Calculated properties

a polycrystalline fcc Au interconnect line with a 0.5 nm nonconducting liner, trench twice as deep as wide, 295 K, diffuse walls, grains as long as the conductor is wide / r2SCAN + a Boltzmann-Landauer line model (remark: not checked against measurements; some of the line model's inputs missed their lab checks; the comparison may favor copper; the functionals differ widely on the bulk resistivity; the grain boundaries' resistance may not be converged; the grain boundaries' resistance may depend on the cell) / ratio of its resistance to that of a Cu line with a 2 nm liner (10 nm wide trench): 0.639 / ratio of its resistance to that of a Cu line with a 2 nm liner (20 nm wide trench): 1.04 / ratio of its resistance to that of a Cu line with a 2 nm liner (50 nm wide trench): 1.36
polycrystalline CsCl-type RuAl interconnect line with no liner, trench twice as deep as wide, 295 K, diffuse walls, grains as long as the conductor is wide / r2SCAN + a Boltzmann-Landauer line model (remark: not checked against measurements; some of the line model's inputs missed their lab checks; the comparison may favor copper; the grain boundaries' resistance may not be converged; a grain boundary is taken without spin, though a magnetic state lies lower; another form of a grain boundary would change it) / ratio of its resistance to that of a Cu line with a 2 nm liner (10 nm wide trench): 1.19 / ratio of its resistance to that of a Cu line with a 2 nm liner (20 nm wide trench): 2.17 / ratio of its resistance to that of a Cu line with a 2 nm liner (50 nm wide trench): 3.08